DFT results

Task: estimate the r2SCAN+rVV10 result for the etch step (*Ge)GeI3 → *GeI + GeI2(g) (GeI2 leaving; once the site has reacted with 2 HI) on mono-H-terminated Ge(111), one H per top-layer Ge (1.25 nm² surface cell).
Answer: ΔZPE for the step to the separated products -0.02 eV

Task: estimate the r2SCAN+rVV10 result for the etch step (*N)SiF3 + CHF3(g) → *N(CHF2) + SiF4(g) (CHF3 breaking the last Si-N back bond; once the site has reacted with 2 HF) on amorphous Si$_3$N$_4$ surface bearing 4.3 fluorine atoms and 4.3 NH groups per square nanometer (Si center with bond distances of 1.57, 1.58 and 1.58 Å to F and 1.67 Å to N before reaction, 1.67 Å bond cleaved, 1.16 nm² simulation cell) (remark: its edge-sharing tetrahedra may be unusually reactive; one patch of a glass that a learned potential made; one site of one small amorphous model; the surface is metastable, as it has a lower form).
Answer: change in zero-point energy from isolated reactants to isolated products 0.00 eV

Task: estimate the r2SCAN+rVV10 result for the etch step XeF2(g) → 2 F (each on 1 Ga) + Xe (near the surface, with no covalent bond to it) (XeF2 breaking its Xe-F bond) on adsorbate-free GaSb(110) (1.58 nm² surface cell).
Answer: change in zero-point energy from the separated reactants to the product 0.01 eV

Task: estimate the r2SCAN+rVV10 result for the reaction GeH2* → GeH* + H* (decomposition of an adsorbed fragment; the group's H moves to a surface Si atom that is two bonds from its site) bridging the two atoms of one dimer (Si and Si) on otherwise clean Si$_{0.5}$Ge$_{0.5}$(001)-(2×1) coherently strained to Si (−2.0% strain) (2.36 nm² surface cell) (remark: one random arrangement of the alloy; the path was followed in a higher electronic state).
Answer: ΔZPE of reaction -0.01 eV

Q: What does r2SCAN+rVV10 give for the reaction PH2* + H* → PH* + H2(g) (elimination from an adsorbed fragment; the group's H leaves with the other site's H, and its P atom bonds to that site) at two bonded surface atoms (Ga-PH2 and As-H) on otherwise clean GaAs(110) (1.35 nm² cell)?
A: The zero-point vibrational contribution to the energy of reaction to the separated products is -0.14 eV.